Calculated properties

Calculations on the band of the bend of OH bonded to Si (the higher in wavenumber of 2 such; one mode per cell) at the reacting site after the step O-SiMe3* + ZnEt2 → O-ZnEt* + SiMe3Et (earlier: SiMe3(NMe2) binds at O-H and loses NMe2 as HNMe2) on Q³ α-cristobalite SiO2(101) surface (4.9 SiOH nm⁻²) (simulation cell of 1.6 nm²) with r2SCAN+rVV10 (remark: such values missed their lab check in r2SCAN+rVV10; the product may have lower forms) yield a wave number (harmonic) of 987 1/cm and a harmonic wavenumber after deuteration (H → D) of 768 1/cm.

Calculations on the reaction Ir(EtCp)(chd)* → Ir(chd)* + (EtCp)* on Ir(211) precovered with 5.5 H per nm² (1.82 nm² cell, chd: 1,3-cyclohexadiene) with harmonic transition-state theory on rev-vdW-DF2 (remark: this method missed its lab check on clean surfaces' barriers; may be too fast, as any rise to the separated fragments isn't counted) yield a base-10 logarithm of the reaction probability per incident gas molecule at 300 °C, if not blocked by the layer of 0.0.

Calculations on a single W adatom on the Mo_0.75Ga_0.25 top layer of Mo(110) with r2SCAN+rVV10 (remark: the added element's arrangement is assumed) yield an energy change when the adatom swaps with a surface atom of -1.536 eV.

Calculations on ferroelectric t-PbTiO3(001) (P4mm) between (001)-oriented gold plates with no voltage across them (17 cation planes, PbO-terminated, fcc Au strained to the film, abrupt single-domain model, at the interface the polarization points away from) with r2SCAN+rVV10 (remark: not checked against measurements; the electrode is strained by up to 5.7%) yield a number of contacts per unit area between film O and electrode Au atoms of 6.6 per nm², a closest O(film)···Au(electrode) contact of 2.17 angstrom, a mean contact distance between the film's oxygen and the electrode's gold atoms of 2.17 angstrom, a number of contacts per unit area between film Pb and electrode Au atoms of 6.6 per nm², a closest Pb(film)···Au(electrode) contact of 2.85 angstrom and a mean contact distance between the film's lead and the electrode's gold atoms of 2.85 angstrom.

Calculations on the reaction N-AlMe(OiPr)* + N2H4 → N-Al(OiPr)(NHNH2)* + CH4 (co-reactant's ligand exchange; following N-H* + AlMe2(OiPr) → N-AlMe(OiPr)* + CH4; the grafted Al is bonded to one N and one NH2 of the surface) on AlN(10-10), outermost Al atoms each bonded to one NH2, outermost N atoms each bonded to one H (surface supercell of 0.93 nm²) with transition-state theory on ωB97M-V//r2SCAN+rVV10 (remark: r2SCAN+rVV10 missed its lab check on barriers; a higher saddle may lie on the way; a lower path may exist) yield a base-10 logarithm of the per-site rate (s⁻¹, per free site) of barrier crossing from the gas at 1 Torr and 100 °C of -14.6, a base-10 logarithm of the per-site rate (s⁻¹, per free site) of barrier crossing from the gas at 1 Torr and 200 °C of -11.1, a base-10 logarithm of the per-site rate (s⁻¹, per free site) of barrier crossing from the gas at 1 Torr and 300 °C of -8.7, a base-10 logarithm of the per-site rate (s⁻¹, per free site) of barrier crossing from the gas at 1 Torr and 400 °C of -7.1, a log₁₀ of the first-order rate constant for reaction from the adsorbed state, in s⁻¹, at 100 °C of -10.5 and a log₁₀ of the first-order rate constant for reaction from the adsorbed state, in s⁻¹, at 200 °C of -5.6.

Calculations on Nb_Hf–In_Hf in baddeleyite-type HfO2 (charge -1, spin 1/2, about C1 symmetry, nucleus: In with 7 O at 2.12 to 2.39 Å, part of the defect, 3.84 Å from the atom with the most spin) with PBEsol on HSE06 geometries (remark: the isotropic part lacks core polarization) yield a ¹¹⁵In isotropic hyperfine constant of 253 MHz and an anisotropic ¹¹⁵In hyperfine interaction constant b (A∥ = a + 2b) of 1.84 MHz.

Calculations on a Ga atom (bonded to 4 O; 3.10 Å from the defect) at interstitial H (charge +1; as a hydroxyl; nearest metals Ga at 2.3 Å, Ga at 2.4 Å, Zn at 2.5 Å, Zn at 2.6 Å and Ga at 3.1 Å) in amorphous In-Ga-Zn-O (In:Ga:Zn = 1:4:1) with LAK on r2SCAN geometries (remark: such values missed their lab check; a learned potential made the glass) yield a ⁷¹Ga C_Q of -18.5 MHz.

Calculations on a K_Ga center in wurtzite GaN (P63mc, #186) (charge 0, spin 1, about Cs symmetry, nucleus: N with 3 Ga at 1.94 to 1.96 Å and 1 K at 2.35 Å, with the most spin, mean of 2 alike) with r2SCAN on HSE06 geometries (remark: in a test radical the isotropic part was over 25% off the all-electron value) yield an a_iso(¹⁴N) of 27.1 MHz and a dipolar hyperfine coupling T of ¹⁴N (A∥ = A_iso + 2T) of 18.7 MHz.

With PBEsol on rescaled r2SCAN geometries, we obtain for TaN (Fm-3m, #225) (remark: not checked against measurements) a bulk Sharvin conductance per unit area in the [10-1] direction at 300 K of 1.67 ×10¹⁵ S/m².

Calculations on the reaction Si3H8* → SiH3SiHSiH3* + H* on Ni/Si-terminated NiSi(111) precovered with 2.6 PF3 per nm² (1.16 nm² cell) with r2SCAN+rVV10//rev-vdW-DF2 (remark: the same calculation in rev-vdW-DF2 missed its lab check on clean surfaces' barriers; any barrier to entering the layer is left out) yield a saddle-point energy with respect to the gaseous reactant of -0.44 eV.

Calculations on Zn_Al–C_O in α-Al2O3 (charge +2, spin 1/2, about C1 symmetry, nucleus: O with 4 Al at 1.84 to 1.97 Å, 2.62 Å from the atom with the most spin) with r2SCAN on HSE06 geometries (remark: in a test radical the isotropic part was over 25% off the all-electron value) yield a Fermi contact hyperfine coupling a_iso of ¹⁷O of -12.1 MHz and a uniaxial hyperfine constant b of the oxygen-17 nucleus (A∥ = a + 2b) of -5.10 MHz.

With rev-vdW-DF2, we obtain for CH2/IrSi(011) (b < a < c setting, Si-terminated) with 7.6 Si/nm² preadsorbed (A = 1.57 nm²) a net QTAIM charge on the adsorbate of -1.25 e, an adsorption-induced work function change of -0.25 eV and a harmonic ν_max of the adsorbate of 2973 1/cm.

Calculations on the Si(111) surface, reconstructed (2×2) with adatoms and rest atoms and initially bare, after adsorbing 3.9 HCl per square nanometre (cell area 1.53 nm²) with HSE06//r2SCAN+rVV10 (remark: a rebuilt layer, which a real surface needn't reach; r2SCAN+rVV10 missed its lab check on level shifts) yield an E_HOMO of the slab's top half (vs. vacuum level) of -5.75 eV and a lowest empty level of the top half of the slab, measured from vacuum of -4.07 eV.

With optB88-vdW//rev-vdW-DF2, we obtain for CH3CH2I* → CH2CH2I* + H* on Rh(111) precovered with 1.3 hfac nm⁻² (1.57 nm² cell, hfac: hexafluoroacetylacetonate) (remark: the same calculation in rev-vdW-DF2 missed its lab check on clean surfaces' barriers; any barrier to entering the layer is left out; further bonds break past the saddle) a saddle-point energy with respect to the gaseous reactant of -0.77 eV.

Calculations on diffusion of the interstitial C along the Σ11 (113)[1-10] symmetric tilt grain boundary in fluorite NiSi2 with r2SCAN (remark: not checked against measurements; some host atoms leave their sites in the lowest form) yield an energy change on moving the defect from bulk NiSi2 to the boundary (negative if energetically favourable) of -2.18 eV.

Calculations on an In atom (bonded to 5 O; to 6 O without the defect; 3.74 Å from the defect) at interstitial H (charge +1; as a hydroxyl; nearest metals In at 2.5 Å, In at 2.6 Å, Ga at 2.9 Å, In at 3.2 Å and In at 3.5 Å) in low-density a-InGaZnO4 (ρ = 5.53 g/cm³) with r2SCAN (remark: not checked against measurements; a learned potential made the glass; without the cell's charged background, about 0.2 eV higher per unit of positive charge; with the core hole its sign may differ) yield an In 1s binding energy shift in the initial-state approximation, relative to the In mean in the pristine film of 0.40 eV and an initial-state In 1s core-level binding energy shift relative to the same atom in the defect-free structure of 0.26 eV.

With r2SCAN+rVV10, we obtain for the reaction Hf-N + H2 → Hf-H + H-N of one molecule with one Hf-N bond in amorphous Hf2Si2O5N2 (at one 2.41 Å bond picked as typical, with the attacked Hf bonded to 5 O and 3 N, and the leaving N to 2 Si and 2 Hf at angles of 90°, 97° and 129° to the bond) (remark: a learned potential made the glass) a ZPE(pre-reaction complex) − ZPE(free molecule) − ZPE(empty glass) of 0.18 eV.

With optB86b-vdW on r2SCAN geometries, we obtain for vacancy-mediated migration of Ge in RhSi (Pnma, #62) (substitutional on the Si site, paired with a Si vacancy, b < a < c setting) (remark: the same calculation in r2SCAN missed its lab check) an activation energy for diffusion with a frozen-in vacancy concentration of 0.94 eV.

With transition-state theory on rev-vdW-DF2//r2SCAN+rVV10, we obtain for the reaction TiCl4 → TiCl3* + Cl* (dissociative adsorption) on clean Au(111) (surface supercell of 1.16 nm²) (remark: r2SCAN+rVV10 missed its lab check on barriers) a base-10 logarithm of the per-site rate (s⁻¹, per free site) of barrier crossing from the gas at 1 Torr and 100 °C of -2.5, a base-10 logarithm of the per-site rate (s⁻¹, per free site) of barrier crossing from the gas at 1 Torr and 200 °C of -1.7, a base-10 logarithm of the per-site rate (s⁻¹, per free site) of barrier crossing from the gas at 1 Torr and 300 °C of -1.1, a base-10 logarithm of the per-site rate (s⁻¹, per free site) of barrier crossing from the gas at 1 Torr and 400 °C of -0.7, a log₁₀ of the first-order rate constant for reaction from the adsorbed state, in s⁻¹, at 100 °C of 2.7 and a log₁₀ of the first-order rate constant for reaction from the adsorbed state, in s⁻¹, at 200 °C of 4.7.

Calculations on the reaction Ru(cymene)(chd)* → Ru(chd)* + cymene* on Ru(10-15) precovered with 5.9 NH per nm² (1.69 nm² cell, chd: 1,3-cyclohexadiene, cymene: p-cymene) with optB88-vdW//rev-vdW-DF2 (remark: the same calculation in rev-vdW-DF2 missed its lab check on clean surfaces' barriers; the barrier may be far too high, as the path may not begin at the reactant's lowest pose; the layer rearranges into a higher form than its reference, and a lower one may exist; the search may have missed a lower arrangement of the layer; the clean surface was searched harder than the layer) yield a difference in gas-referenced transition-state energy between the covered and clean surfaces (covered − clean) of 3.58 eV.